Computed values

[transition-state theory on r2SCAN+rVV10] bare Mo(110), reaction iPrOH → OiPr* + H* (by O-H scission; iPrOH = isopropanol), 1.12 nm² cell, gas at 10 Pa (remark: this method missed its lab check on sticking probabilities): log10 of the net turnover frequency in s⁻¹ at 150 °C, neglecting competing reactions = 4.5, log10 of the net turnover frequency in s⁻¹ at 250 °C, neglecting competing reactions = 4.5, log10 of the net turnover frequency in s⁻¹ at 350 °C, neglecting competing reactions = 4.4, log10 of the net turnover frequency in s⁻¹ at 450 °C, neglecting competing reactions = 4.4
[HSE06] α-quartz silicon(IV) oxide, P_Si-B_Si pair, charge -1, spin 1/2, about C1 symmetry, nucleus: O with 1 B at 1.49 Å and 1 P at 1.60 Å, 1.6 Å from the atom with the most spin (remark: this charge is never the stable one): isotropic ¹⁷O hyperfine constant A_iso = -92.4 MHz, axial component of the ¹⁷O hyperfine tensor, (A∥ − A_iso)/2 = -35.0 MHz, e²qQ/h for ¹⁷O = -6.75 MHz, electric field gradient asymmetry parameter = 0.47, Voronoi spin population of the atom = 0.189 electrons, integrated s spin density inside the atomic PAW sphere = 0.011 electrons
[ωB97M-V//ωB97X-D3(BJ)] gas-phase bond cleavage in GaF2I⁻ yielding GaFI + F⁻ (remark: not checked against measurements): 0 K dissociation energy = 3.65 eV
[r2SCAN-D4//ωB97X-D3(BJ)] gaseous CF, name: carbon monofluoride (remark: this method's mean absolute error is over its lab check's limit): AEA = 0.70 eV
[RPBE ΔSCF on r2SCAN+rVV10 geometries] Ru(0001) (clean surface), surface Ru atom (bonded to 9 Ru, and to Ru of the adsorbate; level with the adsorbate-free surface's top heavy atom) beside the adsorbed product of the step RuO4 → RuO3* + O*, adsorbate coverage of 0.99 per nm² (remark: its lab check passed, but had no case like this; the product may have lower forms): binding energy Eb of the ruthenium 3d5/2 level with respect to the Fermi energy after calibration to one experimental line = 279.73 eV, ruthenium 3d5/2 core-electron binding energy shift (ΔCEBE) from the same level in the substrate = -0.27 eV
[RPBE] single ruthenium atom on the (100) face of copper (remark: the same calculation in r2SCAN+rVV10 missed its lab check on metal adatoms): adsorption energy relative to the free atom (negative = bound) = -3.184 eV
[HSE06 on r2SCAN+rVV10 geometries] polar orthorhombic (Pca21) ZrO2 with Sr on 3.12% of the cation sites and compensating vacancies on 1.56% of the O sites, (001) film at -2% biaxial strain, one quasi-random Zr31SrO63 cell, uniform polarization reversal with the polar and spacer layers swapping roles (remark: not checked against measurements): ferroelectric switching barrier = 47.5 meV per formula unit
[LAK on r2SCAN geometries] melt-quenched amorphous InGaZnO4 (quench rate 3 K/ps), Zn atom (bonded to 4 O; 3.69 Å from the defect) at an O vacancy holding one H (charge +1; as H on metal; the missing O was bonded to 3 In and 1 Zn; nearest metals In at 2.1 Å, In at 2.1 Å, In at 2.5 Å, Zn at 2.7 Å and Ga at 3.1 Å) (remark: such values missed their lab check; a learned potential made the glass): ⁶⁷Zn NQCC (C_Q) = 18.8 MHz
[r2SCAN] In2O3 with an amorphous structure, O atom (bonded to 4 In; to 3 In without the defect; 3.32 Å from the defect) at interstitial H (charge +1; as a hydroxyl; nearest metals In at 2.5 Å, In at 2.6 Å, In at 2.7 Å, In at 2.7 Å and In at 2.7 Å) (remark: such values missed their lab check; a learned potential made the glass; the sign means little, as η is near 1): ¹⁷O quadrupole coupling constant (C_Q) = 3.27 MHz, quadrupolar asymmetry parameter ηQ = 0.94
[transition-state theory on optB88-vdW//r2SCAN+rVV10] Si(100)-(2×1), with one Cl on each dimer atom, reaction Cl* + Si2H6 → SiH3* + SiH3Cl, 1.18 nm² cell, gas at 10 Pa (remark: r2SCAN+rVV10 missed its lab check on sticking probabilities; a higher saddle may lie on the way; a lower, reacted state exists; the saddle covers only part of the step; with estimated vibrations): log10 of the forward rate constant from the adsorbed state (s⁻¹) at 250 °C = -11.0
[r2SCAN] amorphous InGaZnO_x (In/Ga/Zn molar ratio 2/1/2), Zn atom (bonded to 4 O; 3.92 Å from the defect) at an O vacancy holding two H (charge +2; as one H on metal and a hydroxyl; the missing O was bonded to 2 In and 2 Zn; nearest metals In at 2.2 Å, In at 2.6 Å, Zn at 2.7 Å, Zn at 3.0 Å and In at 3.8 Å) (remark: such values missed their lab check; a learned potential made the glass; the structure isn't a minimum in HSE06): ⁶⁷Zn NQCC (C_Q) = 21.1 MHz, quadrupolar asymmetry parameter ηQ = 0.13
[RPBE on r2SCAN+rVV10 geometries] a shorted capacitor of tetragonal (P4mm) BaTiO3 (001) between Pt(001) electrodes, 17 cation planes thick, ending in BaO, fcc Pt strained to fit the film, abrupt single-domain model (remark: the same calculation in HSE06 missed its lab check): EC − EF at the interface that the polarisation points away from = 0.51 eV, electron SBH at the interface on the head side of the polarization vector = 0.90 eV, φBp at the interface where P points from the electrode into the film = 1.41 eV, hole SBH at the interface on the head side of the polarization vector = 1.01 eV